First-principles data

Crystal	Space group	Theory	Remark	Result
Na3Ho3TeS8	R-3m	HSE06	4f levels left out	calculated minimum direct band gap 2.66 eV; calculated band gap with SOC 2.38 eV; calculated smallest direct gap including spin–orbit coupling (SOC) 2.60 eV
triclinic Mg2AlSi2	#2	r2SCAN	-	bare Drude plasma energy 4.83 eV; lowest bare plasma energy over all polarisations 3.76 eV; first (lowest) plasmon energy 15.16 eV; solar absorptance at zero transmittance 40 %; visible transmittance T_vis at a film thickness of 10 nm 15 %; spectral width of the indefinite-permittivity range 0.00 eV
orthorhombic Mg3ZrRh2	#38	r2SCAN	-	abs. cross section per particle volume (small sphere in water, 400–700 nm) 15 μm²/μm³; abs. cross section per particle volume (small sphere in water, 700–1350 nm) 5.3 μm²/μm³
rhombohedral Ca3Rh2	#148	r2SCAN	-	interband contribution to ε2 at 3 eV 11; interband contribution to ε2 at 5 eV 3.3
hexagonal Y3Pd2Zn3	#189	r2SCAN	-	incompressibility 77 GPa
La4CoPd	C2/c	r2SCAN	-	magnetization M 0.10 μB per atom
RbUTiO5	C2/c	r2SCAN+U	-	effective electron mass at 6° to the a* axis 4.5 m0; electron effective mass along b 4.5 m0; me* at 6° from c 7.1 m0
La8RhIn3	P63mc	r2SCAN	-	enthalpy of formation -0.55 eV per atom